First-principles data

In3AlGa2S2Se4 [Cm]
functional: PBE+D3(BJ)
average distance between Ga and its 4 nearest neighbours: 2.502 Å
average distance between Al and its 4 nearest neighbours: 2.515 Å

Al<sub>2</sub>GaB<sub>3</sub>P<sub>6</sub> [Cm]
functional: GGA-PBE
average distance between Ga and its 4 nearest neighbours: 2.303 Å
average distance between Al and its 4 nearest neighbours: 2.298 Å

ordered In<sub>0.3</sub>Ga<sub>0.3</sub>Al<sub>0.4</sub>Sb [Pm]
functional: GGA-PBEsol
average distance between Ga and its 4 nearest neighbours: 2.658 Å
average distance between In and its 4 nearest neighbours: 2.790 Å

InSc2GaAl2N6 [Cm]
functional: GGA-PBE
average distance between Ga and its 4 nearest neighbours: 2.020 Å
average distance between Sc and its 4 nearest neighbours: 2.093 Å

ordered In<sub>0.6</sub>Ga<sub>0.4</sub>N [Cm]
functional: GGA-PBEsol
average distance between Ga and its 4 nearest neighbours: 1.973 Å

ordered InGa<sub>0.5</sub>Sc<sub>1.5</sub>AsN<sub>4</sub> [Pm]
functional: r²SCAN
average distance between Ga and its 4 nearest neighbours: 2.030 Å
average distance between As and its 4 nearest neighbours: 2.179 Å

ordered In<sub>0.5</sub>Al<sub>0.25</sub>Ga<sub>0.25</sub>As<sub>0.75</sub>Sb<sub>0.25</sub> [Pm]
functional: DFT-LDA
average distance between Ga and its 4 nearest neighbours: 2.508 Å
average distance between Al and its 4 nearest neighbours: 2.512 Å

ordered In<sub>0.5</sub>Al<sub>0.5</sub>GaO<sub>3</sub> [Cm]
functional: GGA-PBEsol
average distance between Ga and its 4 nearest neighbours: 1.856 Å
average distance between Al and its 4 nearest neighbours: 1.926 Å

ordered Al<sub>0.25</sub>Ga<sub>0.75</sub>P<sub>0.25</sub>Sb<sub>0.75</sub> [Pm]
functional: GGA-PBEsol
average distance between Ga and its 4 nearest neighbours: 2.583 Å
average distance between Al and its 4 nearest neighbours: 2.588 Å

In<sub>2</sub>Sc<sub>2</sub>GaAlN<sub>6</sub> [Cm]
functional: GGA-PBEsol
average distance between Ga and its 4 nearest neighbours: 1.972 Å
average distance between Sc and its 4 nearest neighbours: 2.085 Å

ordered In<sub>0.5</sub>Al<sub>0.25</sub>Ga<sub>0.25</sub>S<sub>0.75</sub>Se<sub>0.25</sub> [Pm]
functional: GGA-PBEsol
average distance between Ga and its 4 nearest neighbours: 2.446 Å
average distance between Al and its 4 nearest neighbours: 2.412 Å

ordered Al<sub>1.5</sub>Ga<sub>0.5</sub>CO [Pm]
functional: PBE+D3(BJ)
average distance between Ga and its 4 nearest neighbours: 2.011 Å
average distance between Al and its 4 nearest neighbours: 1.956 Å